Computed values

Q: What does GGA-PBEsol give for MoCrC$_{2}$S$_{2}$ [P2/m]?
A: The mean distance d$_{avg}$ of the 12 nearest atoms from the S site is 2.748 Å.